DFT results

Crystal	Space group	System	Method	Remark	Result
monoclinic zirconium dioxide	-	diffusion of interstitial Ta, q=+5	HSE06 hybrid DFT	The lowest form's or the saddle's largest moves, in the smaller cell and then in HSE06, add up to over 0.8 Å, so HSE06's value is less sure	barrier to migration in the [1 0 1] direction 2.10 eV
GdPdSb (gadolinium palladium antimonide)	P63mc	(0001) facet, half a plane of Gd termination above Sb	r2SCAN meta-GGA	-	work function 2.35 eV
ordered In0.875Al0.125P	F-43m	O_P, 16e site (0.88, 0.88, 0.88)	r2SCAN+rVV10 with HSE06 band edges	-	ZPL energy for hole capture by the 0 charge state 1.19 eV; relaxation energy E_rel (hole capture, initial charge 0) 0.12 eV; average vibrational quantum for hole capture by a center of charge 0 29 meV; lower bound on the Huang–Rhys factor S for hole capture in charge state 0 4.0; classical activation barrier to radiationless hole capture at a centre of charge 0 2.46 eV; emission peak energy for radiative hole capture in charge state 0 1.07 eV
θ-aluminum oxide	-	Cl–vacancy pair moving on the O sublattice, q=+1	HSE06 hybrid DFT	At the highest saddle the closed shell isn't the lowest electronic state; this method missed its lab check	ΔEm ([0 1 0] direction) 4.70 eV
(013) ZnIn3AsTe4 surface	P1	InTe2 termination above ZnIn2AsTe, from the bulk band edges	HSE06 hybrid DFT	-	EA 4.18 eV
(10-1) cesium lanthanum sulfate surface	P21/c	half a plane of O termination above half a plane of O, half a plane of O, S, half a plane of O, CsLaO, S, O, O, O, O, O, O, S, CsLaO and 2 O	r2SCAN meta-GGA	-	E_surf 0.28 J m⁻²
scandium carbodiimide	R-3c	Li_i	r2SCAN with HSE06 band edges	further charges may be stable	unpaired electron number in the q = +1 state 0.00; unpaired electron number in the q = 0 state 1
molybdenum nitride trichloride	P-1	-	HSE06 hybrid DFT	-	computed band gap of the monolayer 2.83 eV
AgCuZnGeTe4	I-4	(001) surface, ending in half a plane of AgCu over 2 Te	r2SCAN+rVV10	-	work function 4.50 eV
diamond cubic silicon	-	(Cu_i + C_Si) complex	HSE06 hybrid DFT	C_Si–Cu_i(0) is lower with its parts further apart	association energy (neutral defects, energy released on pairing) -0.04 eV
NpSi (neptunium silicide)	Cmcm	(021) facet, Np termination above Si	r2SCAN meta-GGA	-	magnetic moment within the atomic spheres of the uppermost Np atoms 3.82 μB
Ca6MoO8 (calcium molybdenum oxide)	I4/mmm	(001) facet, Ca2MoO4 termination above O, from the bulk band edges	HSE06 hybrid DFT	-	EA 1.29 eV
Cu2O	Pn-3m	Ge migration by the interstitial mechanism, cuprite, charge 0	HSE06 hybrid DFT	The lowest form's or the saddle's largest moves, in the smaller cell and then in HSE06, add up to over 0.8 Å, so HSE06's value is less sure	E_mig for 3D diffusion 0.62 eV
(100) olivine-type Mg2GeS4 surface	-	Mg termination above 2 S	r2SCAN meta-GGA	-	displacement of surface magnesium atoms away from the middle of the slab -1.44 Å
HfZrO4	Pc	La on Hf's site next to Y on Zr's site, an ordered alloy	HSE06 hybrid DFT	-	total magnetic moment in charge state 0 0 μB; total magnetic moment in charge state -2 0 μB
4H-SiC	P63mc	interstitial Li	r2SCAN with HSE06 band edges	-	(+/0) level's depth below the conduction band minimum 0.05 eV
Ag2BeSiS4	I-4	H_i	r2SCAN with HSE06 band edges	-	(+/-) level relative to the valence band maximum 1.82 eV; (+/-) level's depth below the conduction band minimum 1.56 eV
m-hafnia	-	(Cu_i + Sr_Hf) complex	HSE06 hybrid DFT	the host may rearrange around Sr_Hf–Cu_i(-3)	total magnetic moment in charge state -3 0 μB
ZnInGaO4	R3m	Ti on In's site	DD-RSH-CAM	further charges may be stable	free-to-bound emission linewidth at 300 K (hole capture in charge state 0) 0.74 eV
spinel zinc indate	Fd-3m	Li_Zn	r2SCAN with HSE06 band edges	further charges may be stable	(0/-) level relative to the valence band maximum 0.68 eV; (0/-) level's depth below the conduction band minimum 2.27 eV
Zn3BeSe4 (zinc beryllium selenide)	I-42m	(102) facet, Se termination above Zn3BeSe2	r2SCAN meta-GGA	-	displacement of surface selenium atoms away from the middle of the slab 0.14 Å
Wadsley–Roth Nb9O21(PO4)	I-4	N_O, 8g (0.05, 0.12, -0.0)	HSE06 hybrid DFT	By its imaginary polar vibration the perfect crystal would distort at 0 K, and these numbers are for the undistorted form	(3+/2+) level relative to the valence band maximum 1.84 eV; (3+/2+) level's depth below the conduction band minimum 1.84 eV
ZnBe3Te4 (zinc beryllium telluride)	P-43m	Te_i	r2SCAN with HSE06 band edges	further charges may be stable	(2+/0) level relative to the valence band maximum 0.36 eV; (2+/0) level's depth below the conduction band minimum 2.35 eV; (0/2-) level relative to the valence band maximum 2.32 eV; (0/2-) level's depth below the conduction band minimum 0.39 eV
Ba2TiOF6	Cc	S on F's site, site 4a at 0.06 0.41 0.18	r2SCAN with HSE06 band edges	further charges may be stable	unpaired electron number in the q = +3 state 0.00; unpaired electron number in the q = +2 state 1; unpaired electron number in the q = +1 state 0.00; unpaired electron number in the q = -1 state 0.00